Simulation summary

compound; space group; method; result
K2PdSe2; Cmc21; DD-RSH-CAM; calculated E_g^dir 2.979 eV
Ti4InC2Se; P-6m2; AM05; DOS within ~0.2 eV of E_F 0.269 states/eV per atom